Computed values

Within ωB97X-D3(BJ), gaseous AlF3(py)⁺ (doublet, cation of: trifluoro(pyridine)aluminium) is found to have a charge on the Al atom from Hirshfeld population analysis (HPA) of 0.66 e, a partial charge per F atom (Hirshfeld) of -0.30 e, a Hirshfeld charge on the pyridine ligand of 1.24 e, a Hirshfeld spin on Al of 0.00, a Hirshfeld spin density on each fluorine atom of 0.00 and a Hirshfeld spin population on the pyridine ligand of 1. gaseous AlMe(PH3)⁻ (doublet, anion of: methyl(phosphine)aluminium) was studied in ωB97X-D3(BJ) (remark: more diffuse functions might bind the anion more; the ion is at best metastable), where its charge on the Al atom from Hirshfeld population analysis (HPA) equals -0.46 e, its total Hirshfeld charge of the methyl group equals -0.40 e, its sum of Hirshfeld atomic charges over the phosphine ligand equals -0.14 e, its Hirshfeld spin on Al equals 0.58, its Hirshfeld spin population of the methyl group equals 0.06 and its PH3 ligand spin population (Hirshfeld) equals 0.36.